Crystal & Space group & Case & Method & Remark & Result \\
\hline
Zr$_6$Zn$_2$P & P$\bar{6}$2m, No. 189 & - & PET-MAD-S 1.6 (machine-learned potential) & - & elastic constant C44 47.39 GPa; Poisson's ratio (Hill average) 0.362; longitudinal speed of sound in a polycrystal 4.677 km/s; transverse speed of sound in a polycrystal 2.177 km/s; elastic Debye temperature 269.5 K \\
SrPb$_2$Te$_3$ & P$\bar{3}$m1, No. 164 & - & hybrid DFT (HSE06) & - & elastic constant C13 29.70 GPa; elastic constant C33 59.80 GPa; elastic constant C44 35.46 GPa; Poisson's ratio (Hill average) 0.250; longitudinal speed of sound in a polycrystal 3.209 km/s; transverse speed of sound in a polycrystal 1.852 km/s \\
PdGaIn$_4$ & P4/mmm, No. 123 & - & N12 & - & formation energy -0.15 eV/atom \\
Cs$_2$AuCdI & P4/nmm, No. 129 & external pressure of 6 GPa & DFT-PBEsol & - & lowest optical phonon at the zone centre (negative if imaginary) 17.94 cm⁻¹ \\
HfV$_2$B$_6$ & P6/mmm, No. 191 & - & PBEsol+DMFT & - & calculated band gap 0.00 eV \\
Ca2AgGa & P4/mmm & - & MS0 & doubtful & mean Fermi velocity 6.000 10⁵ m/s \\
Sn$_2$GePb$_7$ & R3m, No. 160 & - & hybrid DFT (HSE06) & - & calculated band gap 0.00 eV \\
AlInTe$_2$ & I222, No. 23 & - & DFT (r2SCAN) & - & formation energy -0.27 eV/atom \\
BaSr2BPO3 & P63mc & - & DFT-PBEsol & - & formation energy -2.37 eV/atom \\
NaAgPbCdCl$_6$ & R3, No. 146 & - & DFT-PBEsol & - & volume 25.6 Å³/atom \\
Mg$_5$S$_4$Se & I4/mmm, No. 139 & - & AM05 & doubtful & mean electron effective mass 0.34 m_e \\
half-Heusler MnCoTe & - & - & PBEsol+DMFT & - & largest lasting moment of a d shell in the paramagnet 3.701 μB; largest instantaneous moment of a d shell 3.818 μB \\